crystal & symmetry & system & functional & result \\
\hline
Pb4Cd2S3Se3 & C2/m & +0.75% uniaxial strain along [010] & DFT (PBEsol) & lowest optical phonon frequency at Γ (imaginary shown as negative) -32.77 cm-1 \\
tetragonal Sc$_{2}$O$_{2}$BrI & P4mm, No. 99 & - & rev-vdW-DF2 & lowest optical phonon frequency at Γ (imaginary shown as negative) 38.72 cm-1 \\
ordered GeS0.25Se0.25Te0.5 & No. 160 & - & DFT (PBEsol) & lowest optical phonon frequency at Γ (imaginary shown as negative) 37.73 cm-1 \\
orthorhombic GaB$_{2}$P$_{3}$ & Imm2, No. 44 & - & DFT (PBEsol) & lowest optical phonon frequency at Γ (imaginary shown as negative) 135.6 cm-1 \\
trigonal Nb$_{3}$Ge$_{2}$Sn & P3m1, No. 156 & - & PET-OMat-S (machine-learned potential) & lowest optical phonon frequency at Γ (imaginary shown as negative) 27.25 cm-1 \\
monoclinic CaH$_{4}$O$_{2}$Br$_{2}$ & C2/m, No. 12 & - & hybrid DFT (HSE06) & lowest optical phonon frequency at Γ (imaginary shown as negative) 35.26 cm-1 \\
rhombohedral ordered Si$_{0.5}$Ge$_{0.3}$Sn$_{0.2}$ & R3m, No. 160 & - & DFT (PBEsol) & lowest optical phonon frequency at Γ (imaginary shown as negative) 39.19 cm-1 \\
GaAlB3N5 & R3m & at 5 GPa & DFT (PBEsol) & lowest optical phonon frequency at Γ (imaginary shown as negative) 122.9 cm-1; average lattice thermal conductivity at room temperature 66.64 W/mK; κ$_{L}$ (⊥ c, 300 K) 87.94 W/mK; κ$_{l}$,avg (300 K, no isotope scattering) 71.18 W/mK \\